Computed values

Ge2BiSb3Se8 (Cm)
functional: optB88-vdW
remark: doubtful: the gap is so narrow that the bands may be inverted
orientationally averaged effective hole mass (harmonic average): 0.190 mₑ

PtPd3Ni2Si3(010) slab (Amm2), 10.6 Å slab
functional: PBEsol
workfunction: 4.8 eV

HfZr2S6(11-20) slab (P-3m1), 4.7 Å slab
functional: HSE06
electron affinity: 4.5 eV

HfZr3O8 (P1), neutral missing Zr atom (site 3 of 3), supercell of 36 atoms
functional: optB88-vdW
net magnetic moment of the simulation cell (spin only): 4.001 μ_B
largest atomic spin magnetic moment: 0.599 μ_B

Sn3ZnO4 (Pmm2), atomically thin sheet, 1 ML
functional: HSE06@PBE
remark: doubtful
E_vac − E_VBM: 5.6 eV

InGaS2 (P63mc)
functional: PET-MAD-S 1.6+D3(BJ) (machine-learned potential)
V/N: 24 Å³/atom

Ta2C, (10-10)-cut slab, approximately 8 Å thick
functional: PBEsol
workfunction: 3.8 eV

CoCu2(001) slab (I4/mmm), 11.0 Å slab
functional: PBEsol
workfunction: 4.7 eV

InGaAl10N6P6 (P1)
functional: PBE0
remark: doubtful: it includes the strain energy of another functional's geometry
ΔE_mix vs. Cm GaAl5N3P3 and Cm InAl5N3P3: 2.702 meV atom⁻¹

double perovskite Cs2NaInCl6(110) slab, 11.1 Å slab
functional: PBEsol
surface formation energy: 0.2 J m⁻²

PbCl2, Te incorporated on the Cl sublattice in a sheet, 12.5% Te doping
functional: HSE06
remark: doubtful
electron affinity: 6.3 eV

NbReSi4 (P-1)
functional: LDA
DOS within ~0.4 eV of EF: 0.212 states/eV per atom